{"compound": "Ag3 Se4 V1", "space_group": "P4̄3m", "method": "DFT-PBEsol", "remark": "without LO-TO splitting", "top optical phonon [cm⁻¹]": 304}
{"compound": "La1 Rh2 Zn3", "space_group": "P6/mmm", "system": "uniaxial strain ∥ [11̄00]: -1%", "method": "PET-MAD-S 1.6 (machine-learned potential)", "remark": "without LO-TO splitting", "top optical phonon [cm⁻¹]": 236}
{"compound": "As4 Ga3 In4 N3", "space_group": "R3m", "method": "PET-OMAD-S (machine-learned potential)", "remark": "without LO-TO splitting", "top optical phonon [cm⁻¹]": 599}
{"compound": "YSeI", "space_group": "Pmmn", "method": "MACE-MPA-0+D3(BJ) (machine-learned potential)", "remark": "without LO-TO splitting", "top optical phonon [cm⁻¹]": 196}
{"compound": "Al1 F6 Na1 Tl2", "space_group": "Fm3̄m", "method": "SevenNet-l3i5 (machine-learned potential)", "remark": "without LO-TO splitting", "top optical phonon [cm⁻¹]": 517}
{"compound": "At2 H1 La1", "space_group": "P6₃/mmc", "method": "r2SCAN+D3(BJ)", "remark": "without LO-TO splitting", "top optical phonon [cm⁻¹]": 818}
{"compound": "Ba2Ag2Al", "space_group": "Immm", "method": "DFT-r2SCAN", "remark": "without LO-TO splitting", "top optical phonon [cm⁻¹]": 219}
{"compound": "O3 Sb1 Y1", "space_group": "R3m", "system": "P = 1.5 GPa", "method": "DFT-r2SCAN", "remark": "without LO-TO splitting", "top optical phonon [cm⁻¹]": 684}
{"compound": "Al1 Ga1 S6 Zn3", "space_group": "R3m", "method": "rVV10", "remark": "without LO-TO splitting", "top optical phonon [cm⁻¹]": 409}
{"compound": "As1 Ca1 Mg2 Sb1", "space_group": "P3m1", "method": "PET-OMAD-S (machine-learned potential)", "remark": "without LO-TO splitting", "top optical phonon [cm⁻¹]": 257}
{"compound": "In3 O6 Sc1", "space_group": "R3̄", "method": "DFT-r2SCAN", "remark": "without LO-TO splitting", "top optical phonon [cm⁻¹]": 672}
{"compound": "Mo1 Pd1 V2", "space_group": "P4/nmm", "method": "DFT-PBEsol", "remark": "without LO-TO splitting", "top optical phonon [cm⁻¹]": 306}